Computed values

Mg2In2IBr3Cl2 [Fmmm] by MACE-MPA-0 (machine-learned potential) -> formation energy -1.28 eV per atom
CaZr2Pt2 [I4/mmm] by PET-OMat-S (machine-learned potential) -> formation energy -0.84 eV per atom
Al3B2As5 [R3m] by PET-MAD-S 1.6 (machine-learned potential) -> formation energy -0.18 eV per atom
NaMnSe2 [I-4m2] by SCAN (remark: doubtful: it includes the strain energy of another functional's geometry) -> formation energy -0.84 eV per atom
CsRb3AuICl2 [Pm] by r2SCAN+D3(BJ)-ATM -> formation energy -1.66 eV per atom
Co2RuAl3 [P4/mmm] by r2SCAN meta-GGA -> formation energy -0.59 eV per atom
Ca4Ni [Pm-3m] by r2SCAN meta-GGA -> formation energy 0.00 eV per atom
TaPdGeSi [Pmn21] by DFT (PBEsol) -> formation energy -0.29 eV per atom
WMoPt2 [Pmm2] by DFT-LDA (remark: doubtful: it includes the strain energy of another functional's geometry) -> formation energy -0.31 eV per atom
CaInSe2 [P4/mmm] by SG4 -> formation energy -1.18 eV per atom
CaSr5As4 [P-3m1] by PET-MAD-S 1.6 (machine-learned potential) -> formation energy -1.32 eV per atom
LiGaS2 [P-4m2] by PBEsol+D3(BJ) -> formation energy -1.11 eV per atom